DFT results

Compound; Symmetry; experimental value; Theory; Result
BiPd; Cmcm; BiPd (sobolevskite, P63/mmc): density 11.88 g/cm³ (X-ray density); DFT (r2SCAN); "density 12.19 g/cm³; energy above competing phases 47 meV/atom; cohesive energy 3.44 eV/atom; states at Fermi level 0.43 per eV per atom"
MgGeTe2; P-3m1; -; r2SCAN+rVV10; "density 5.48 g/cm³; cohesive energy 3.19 eV/atom"
NbBa2CsO5; I4/mcm; -; DFT (r2SCAN); "density 5.41 g/cm³; energy above competing phases 100 meV/atom; cohesive energy 5.59 eV/atom"
HfSiS; P4/nmm; -; DFT (r2SCAN); "density 7.94 g/cm³; energy above competing phases -74 meV/atom; cohesive energy 5.92 eV/atom; states at Fermi level 0.12 per eV per atom"
RbCsF2; P4/mmm; -; BEEF-vdW; density 3.87 g/cm³
Li3FeO4; Cmmm; -; r2SCAN+U; "density 3.61 g/cm³; energy above competing phases 79 meV/atom; states at Fermi level 0.14 per eV per atom"
Al4ZnMn3; P4/nmm; -; DFT (r2SCAN); "density 4.96 g/cm³; energy above competing phases 35 meV/atom; cohesive energy 3.42 eV/atom; states at Fermi level 0.38 per eV per atom"
PbRu2Th2; Cmmm; -; DFT (r2SCAN); "density 12.10 g/cm³; energy above competing phases -86 meV/atom; cohesive energy 5.98 eV/atom; states at Fermi level 0.56 per eV per atom"
Zr3ThICl3; Pm; -; optB86b-vdW; "density 5.73 g/cm³; energy above competing phases 176 meV/atom; states at Fermi level 0.37 per eV per atom"
Cu3TaTe2Se2; P3m1; -; HSE06+D3; "density 8.21 g/cm³; energy above competing phases 150 meV/atom"
cryolite-type GaNa3F6; -; -; DFT (r2SCAN); "density 3.48 g/cm³; energy above competing phases -39 meV/atom; cohesive energy 4.16 eV/atom"
RbGaF4; Pmmn; -; DFT (r2SCAN); "density 4.37 g/cm³; energy above competing phases -19 meV/atom; cohesive energy 4.21 eV/atom"
Tc4LaSi2; Cmmm; -; DFT (PBE); "density 8.05 g/cm³; energy above competing phases -73 meV/atom; cohesive energy 6.35 eV/atom; states at Fermi level 0.85 per eV per atom"
PbFCl-type NpOCl; -; -; DFT (r2SCAN); "density 8.63 g/cm³; energy above competing phases -173 meV/atom; cohesive energy 6.01 eV/atom"
CrScSr3O6; R-3c; -; DFT (r2SCAN); "density 5.11 g/cm³; cohesive energy 5.87 eV/atom"
Rh3Tb2Ge5; Ibam; -; DFT (r2SCAN); "density 9.27 g/cm³; energy above competing phases -6 meV/atom; states at Fermi level 0.46 per eV per atom"